Computed values

VOF2 [P1, #1] was studied in r2SCAN+U, where its fully spin-polarised energy range at the top of the valence band equals 0.09 eV and its E_CBM(opposite spin) − E_CBM equals 0.80 eV.
Within r²SCAN, KMn(CN)3 [P21/c, #14] is found to have a fully spin-polarised energy range at the top of the valence band of 0.79 eV and an E_CBM(opposite spin) − E_CBM of 2.25 eV.
Rb4Ce3PuTe8 [R-3m, #166] was studied in r2SCAN+rVV10, where its fully spin-polarised energy range at the top of the valence band equals 0.03 eV and its E_CBM(opposite spin) − E_CBM equals 0.59 eV.
NaMoSiO5 [C2/c, #15] was studied in r2SCAN+U, where its fully spin-polarised energy range at the top of the valence band equals 1.82 eV and its E_CBM(opposite spin) − E_CBM equals 0.74 eV.
Within r2SCAN+U, KCr3(SO4)2(OH)6 [R-3m] is found to have a fully spin-polarised energy range at the top of the valence band of 0.40 eV and an E_CBM(opposite spin) − E_CBM of 0.22 eV.
TlNp6O18 [P1, #1] was studied in r2SCAN+U, where its fully spin-polarised energy range at the top of the valence band equals 0.63 eV and its E_CBM(opposite spin) − E_CBM equals 0.11 eV.
NaLiPaCl6 [P-31c, #163] was studied in r2SCAN+rVV10, where its fully spin-polarised energy range at the top of the valence band equals 3.07 eV and its E_CBM(opposite spin) − E_CBM equals 0.33 eV.
Within r2SCAN+U, Ca2FeTa2O8 [C2/c, #15] is found to have a fully spin-polarised energy range at the top of the valence band of 1.04 eV and an E_CBM(opposite spin) − E_CBM of 0.22 eV.
MnV3Sb2(PO4)6 [P1] was studied in r2SCAN+U, where its fully spin-polarised energy range at the top of the valence band equals 1.62 eV and its E_CBM(opposite spin) − E_CBM equals 0.98 eV.
Within r2SCAN+U+rVV10, Cr(NH3)3Br3 [P-1, #2] is found to have a fully spin-polarised energy range at the top of the valence band of 0.03 eV and an E_CBM(opposite spin) − E_CBM of 1.38 eV.
Ca2Fe3Sb(PO4)6 [R3, #146] was studied in r2SCAN+U, where its fully spin-polarised energy range at the top of the valence band equals 0.06 eV and its E_CBM(opposite spin) − E_CBM equals 0.10 eV.
C13H10CuN2O4 [P21, #4] was studied in r2SCAN+rVV10, where its fully spin-polarised energy range at the top of the valence band equals 0.15 eV and its E_CBM(opposite spin) − E_CBM equals 1.57 eV.
Within r2SCAN+U, BaMgCrF7 [P21/c, #14] is found to have a fully spin-polarised energy range at the top of the valence band of 1.46 eV and an E_CBM(opposite spin) − E_CBM of 0.91 eV.
Mn3(P2O7)2 [P-1] was studied in r2SCAN+U, where its fully spin-polarised energy range at the top of the valence band equals 1.61 eV and its E_CBM(opposite spin) − E_CBM equals 2.26 eV.
Li2TlCoO4 [I-42m] was studied in r2SCAN+U, where its fully spin-polarised energy range at the top of the valence band equals 0.42 eV and its E_CBM(opposite spin) − E_CBM equals 0.42 eV.
LiNpClF4 [C2/m] was studied in r2SCAN+U, where its fully spin-polarised energy range at the top of the valence band equals 0.47 eV and its E_CBM(opposite spin) − E_CBM equals 0.83 eV.
Cs2NaVF6 [C2/m, #12] was studied in r2SCAN+U, where its fully spin-polarised energy range at the top of the valence band equals 3.45 eV and its E_CBM(opposite spin) − E_CBM equals 1.25 eV.
K4Ac3PuS8 [R-3m] was studied in r2SCAN+rVV10, where its fully spin-polarised energy range at the top of the valence band equals 1.49 eV and its E_CBM(opposite spin) − E_CBM equals 0.71 eV.
SrLaCrSnO6 [Pc] was studied in r2SCAN+U, where its fully spin-polarised energy range at the top of the valence band equals 1.16 eV and its E_CBM(opposite spin) − E_CBM equals 0.75 eV.
Within r2SCAN+U, Sm2NiMnO6 [P21/c] is found to have a fully spin-polarised energy range at the top of the valence band of 0.45 eV and an E_CBM(opposite spin) − E_CBM of 0.90 eV.
RbHgPuSe3 [Cmcm, #63] was studied in r2SCAN+rVV10, where its fully spin-polarised energy range at the top of the valence band equals 1.16 eV and its E_CBM(opposite spin) − E_CBM equals 0.14 eV.
Within r2SCAN+U, CrP4O11 [P-1, #2] is found to have a fully spin-polarised energy range at the top of the valence band of 3.87 eV and an E_CBM(opposite spin) − E_CBM of 0.36 eV.
Within r2SCAN+U, Co6OF11 [Cm, #8] is found to have a fully spin-polarised energy range at the top of the valence band of 0.07 eV and an E_CBM(opposite spin) − E_CBM of 2.08 eV.
CaCu3Ga2Ru2O12 [C2/m, #12] was studied in r2SCAN+U, where its fully spin-polarised energy range at the top of the valence band equals 0.18 eV and its E_CBM(opposite spin) − E_CBM equals 0.67 eV.